Task: estimate the HSE06 result for the Si–F complex ($\mathrm{Si_{Ga}}$–$\mathrm{F_{i}}$) in IGZO (No. 10) (Ga and Zn ordered in rows, charge +1, spin 1/2, about C1 symmetry, nucleus: O with 1 Ga at 1.82 Å and 1 Zn at 2.00 Å, with the most spin) (remark: a lower, rearranged state exists).
Answer: isotropic ¹⁷O hyperfine coupling a -43.5 MHz, axial ¹⁷O hyperfine coupling b (A∥ = a + 2b) -100 MHz, quadrupole coupling eQVzz/h of ¹⁷O -9.67 MHz, field-gradient asymmetry η 0.77, net spin on the atom (in its Voronoi cell) 0.622 electrons and net s spin on the atom (in its PAW sphere) 0.010 electrons

Q: What does DD-PBE0 on HSE06 geometries give for B on Si's site next to N on O's site in alpha-quartz SiO2 (P3221) (charge +1, spin 1/2, about C1 symmetry, nucleus: O with 1 B at 1.32 Å and 1 Si at 1.65 Å, 2.4 Å from the atom with the most spin)?
A: The isotropic ¹⁷O hyperfine coupling a is -8.65 MHz, the axial ¹⁷O hyperfine coupling b (A∥ = a + 2b) is -1.76 MHz, the quadrupole coupling eQVzz/h of ¹⁷O is -5.34 MHz and the net spin on the atom (in its Voronoi cell) is 0.009 electrons.